pristine molybdenum (110) substrate, surface Mo atom (bonded to 10 Mo, and to 2 C of the adsorbate; level with the adsorbate-free surface's top heavy atom) beside intact adsorbed (2,4-dimethylpentadienyl)(ethylcyclopentadienyl)ruthenium, θ = 0.89 nm⁻² by r2SCAN+rVV10 (remark: partly dissociated, with a bond stretched by over 18%) => shortest Mo–Mo bond length 2.63 Å, longest Mo-Mo bond distance 3.17 Å, length of the shortest molybdenum–carbon bond to the adsorbate 2.23 Å, longest Mo–C(ads) bond length 2.25 Å